Simulation summary

crystal & case & method & remark & result \\
\hline
C replacing O, plus added H, near the interface of an amorphous Al$_2$O$_3$ layer on amorphous In$_3$GaZn$_2$O$_8$ & 0.3 Å into the a-Al$_2$O$_3$ from interface 1 & TASK & one site in one model; the glass itself may hold the carrier; the passivant doesn't stay bonded at the defect; includes a wider rearrangement of the stack; an unsure charge correction; its depth differs with its charge; the same calculation in HSE06 missed its lab check & transition level above valence band of amorphous In3GaZn2O8 (+5/+3) 2.01 eV \\
regular O atom (as a self-trapping site) near the interface of amorphous HfO2 on amorphous In3GaZn2O8 & z = 1.3 Å into a-In$_3$GaZn$_2$O$_8$ (z = 0 at interface 1), bonding neighbors: 1 Hf, 2 In & HSE06 & one site in one model; the glass itself may hold the carrier; this method missed its lab check & transition level above valence band of amorphous In3GaZn2O8 (+2/0) 0.17 eV; transition level below conduction band of amorphous In3GaZn2O8 (+2/0) 2.09 eV; transition level above valence band of amorphous HfO2 (+2/0) 0.53 eV; transition level below conduction band of amorphous HfO2 (+2/0) 5.02 eV \\